Computed values

1. intermetallic NaSr3Pd in I4mm: PET-MAD-S 1.6 (machine-learned potential) bulk modulus 14 GPa
2. sodium tin phosphide (Na4SnP2) in R-3m: MACE-MPA-0 (machine-learned potential) bulk modulus 27 GPa
3. BaLi2GeS4 in I-42m: DFT-PBEsol bulk modulus 43 GPa
4. SrMg2Cu2 in I4/mmm: HISS bulk modulus 40 GPa
5. tantalum iron antimonide (Ta6FeSb2) in P-62m: MACE-MPA-0 (machine-learned potential) bulk modulus 212 GPa
6. intermetallic WIr2Co in Cmcm: MACE-MPA-0 (machine-learned potential) bulk modulus 366 GPa
7. potassium indium bismuth hydride (KInBiH) in P3m1: rev-vdW-DF2 bulk modulus 19 GPa
8. cadmium mercury zinc sulfide (Cd2HgZnS4) in P1: SevenNet-0 (machine-learned potential) bulk modulus 54 GPa
9. BiTeF in P3m1: SevenNet-l3i5+D3(BJ) (machine-learned potential) bulk modulus 38 GPa
10. intermetallic Fe2CoNi5 in Pmmm: PET-OMat-S (machine-learned potential) bulk modulus 175 GPa
11. magnesium mercury sulfide (MgHg5S6) in C222: BEEF-vdW bulk modulus 46 GPa
12. intermetallic W3Mo2Ru5 in P4/mmm: DFT-PBEsol bulk modulus 319 GPa